DFT results

Crystal	Space group	System	Method	Remark	E_surf [J/m²]
Hf3O(10-10) surface	R-3c	-	DFT-PBEsol	-	2.2
Co2GeAs(010) surface	P21/c	non-spin-polarized	DFT-PBEsol	-	1.9
Zr6Co23	Fm-3m	(311) surface	DFT (r2SCAN)	-	2.6
HgSbP(01-13) surface	P3m1	-	r2SCAN+rVV10	perhaps lowered by a distortion	0.4
Ta4C3(001) surface	C2/m	-	DFT (r2SCAN)	-	2.6
Sr2OsTaO6	C2/m	(110) surface	DFT (r2SCAN)	-	1.3
TlTeS(10-1) surface	P1	-	r2SCAN+rVV10	-	0.3
In2Mg3Se6(10-1) surface	C2/m	-	DFT (r2SCAN)	-	0.3